DFT results

[PBE0-D3(BJ)//ωB97X-D3(BJ)] MoO2Br2 + SiH2Cl2 → MoO2(SiHCl2)Br + HBr (silylation, gas phase) (remark: not checked against measurements): ΔH‡(298 K) relative to separated reactants on the singlet surface = 147.5 kJ mol⁻¹